Calculated properties

## rutile ferrous fluoride
r2SCAN+U results
net moment: 0.00 μB per atom
experimental value: FeF2 (amorphous): saturation moment per atom 1.3 μB (film, approximate; saturated at high field, below 21 K, magnetization)

## monoclinic Cs<sub>2</sub>F<sub>2</sub>HI<sub>3</sub> (No. 12)
rev-vdW-DF2 results
net moment: 0.00 μB per atom

## tetragonal Li<sub>2</sub>N<sub>2</sub>Si (No. 122)
r2SCAN meta-GGA results
net moment: 0.00 μB per atom

## rhombohedral CoFe<sub>3</sub>NbZr (No. 160)
r2SCAN meta-GGA results
net moment: 1.25 μB per atom

## cubic dimagnesium stannide
r2SCAN meta-GGA results
net moment: 0.00 μB per atom

## MgInCl3 (Pnma)
r2SCAN+rVV10 results
net moment: 0.00 μB per atom

## orthorhombic SbTc (No. 62)
r2SCAN+rVV10 results
net moment: 0.00 μB per atom

## LiZrRuH6 (F-43m)
r2SCAN meta-GGA results
net moment: 0.06 μB per atom

## orthorhombic InSn<sub>4</sub> (No. 65)
GGA-PBEsol results
net moment: 0.00 μB per atom

## rhombohedral CsPd<sub>2</sub>Se<sub>3</sub> (No. 166)
r2SCAN+rVV10 results
net moment: 0.00 μB per atom

## rhombohedral ordered Ga<sub>0.5</sub>Al<sub>0.5</sub>Sb (No. 160)
r2SCAN meta-GGA results
net moment: 0.00 μB per atom

## tetragonal BNPaTc (No. 129)
r2SCAN meta-GGA results
remark: the magnetic order is undecided
net moment: 0.04 μB per atom

## monoclinic copper germanium sulphide
r2SCAN meta-GGA results
net moment: 0.00 μB per atom

## tetragonal CuF<sub>4</sub>Li (No. 140)
r2SCAN+rVV10 results
net moment: 0.00 μB per atom

## BaNbS3 (P63/mmc)
r2SCAN+rVV10 results
net moment: 0.00 μB per atom

## NaLaAu2Sb2 (P-3m1)
r2SCAN+rVV10 results
net moment: 0.00 μB per atom